With HSE06 with independent particles, at long wavelengths, we obtain for N1 O1 Ta1 [Pmn2₁] (wavelength: 193) a long-wave refractive index by independent particles on HSE06's bands of 2.62 and a long-wave birefringence by independent particles on HSE06's bands of 0.310.
With HSE06 with independent particles, at long wavelengths, we obtain for Cs1 F6 Fe1 [R3̄] (wavelength: 193) a long-wave refractive index by independent particles on HSE06's bands of 1.70 and a long-wave birefringence by independent particles on HSE06's bands of 0.001.
Calculations on Be4Si11H21 [P-1] (wavelength: 589) with HSE06 with independent particles, at long wavelengths yield a long-wave refractive index by independent particles on HSE06's bands of 1.93 and a long-wave birefringence by independent particles on HSE06's bands of 0.390.
With HSE06 with independent particles, at long wavelengths, we obtain for orthorhombic perovskite BaHfS₃ (wavelength: 248) a long-wave refractive index by independent particles on HSE06's bands of 2.62 and a long-wave birefringence by independent particles on HSE06's bands of 0.006.
Calculations on Cu1 Ge2 Hf2 Ir1 [I4̄2d] (wavelength: 193) with HSE06 with independent particles, at long wavelengths yield a long-wave refractive index by independent particles on HSE06's bands of 4.06 and a long-wave birefringence by independent particles on HSE06's bands of 0.006.
Calculations on 2H-ZnSe (wavelength: 248) with HSE06 with independent particles, at long wavelengths yield a long-wave refractive index by independent particles on HSE06's bands of 2.39 and a long-wave birefringence by independent particles on HSE06's bands of 0.017. As measured, ZnSe (cubic, F-43m) has a refractive index of 2.6 (single crystal, at 633 nm).
Calculations on Li1 Lu1 O6 Ti2 [Pmc2₁] (wavelength: 589) with HSE06 with independent particles, at long wavelengths yield a long-wave refractive index by independent particles on HSE06's bands of 2.11 and a long-wave birefringence by independent particles on HSE06's bands of 0.070.
With HSE06 with independent particles, at long wavelengths, we obtain for Cl2 Cs1 F1 [Pnma] (wavelength: 193) a long-wave refractive index by independent particles on HSE06's bands of 1.72 and a long-wave birefringence by independent particles on HSE06's bands of 0.398.
With HSE06 with independent particles, at long wavelengths, we obtain for CuAl2GeSiAs5 [C2] (wavelength: 193) a long-wave refractive index by independent particles on HSE06's bands of 3.22 and a long-wave birefringence by independent particles on HSE06's bands of 0.006.
With HSE06 with independent particles, at long wavelengths, we obtain for Li3SmAt6 [C2/m] (wavelength: 193) a long-wave refractive index by independent particles on HSE06's bands of 2.19 and a long-wave birefringence by independent particles on HSE06's bands of 0.021.
With HSE06 with independent particles, at long wavelengths, we obtain for Mg1 Nb6 O16 [P1] (wavelength: 589) a long-wave refractive index by independent particles on HSE06's bands of 2.20 and a long-wave birefringence by independent particles on HSE06's bands of 0.175.
With HSE06 with independent particles, at long wavelengths, we obtain for O1 S1 Th1 [P4/nmm] (wavelength: 193) a long-wave refractive index by independent particles on HSE06's bands of 2.46 and a long-wave birefringence by independent particles on HSE06's bands of 0.070.